MgCdZn2Te4 [I-4], neutral Cd vacancy, 40-atom cell, from the pure elements by PET-MAD-S 1.6+D3(BJ) (machine-learned potential) => formation energy 2.4 eV
BaRuP [P4/nmm], (101) face, 7.4 Å slab by PBEsol => work function 3.0 eV
AgCu6 [Immm], (100) face, 5.3 Å slab by HISS (remark: doubtful: it includes the strain energy of another functional's geometry) => surface energy 1.4 J/m²
Y3Rh2Sn [P4/mmm] by PBEsol => lowest optical phonon at the zone centre (negative if imaginary) 58.33 cm⁻¹
SrRuPb2O6 [P21/c] by r²SCAN => magnetic moment 0.2 μB per atom
Hf2NiGe2 [C2/m], (010) face, 7.8 Å slab by LDA => density of states within about 0.2 eV of the Fermi level 0.777 states/eV per atom
MoCo2Al [P4/mmm], (110) face, 5.7 Å slab by r²SCAN => surface energy 2.9 J/m²
BaPd2SnSb [P21/m], (010) face, 4.7 Å slab by HISS (remark: doubtful: it includes the strain energy of another functional's geometry) => surface energy 0.7 J/m²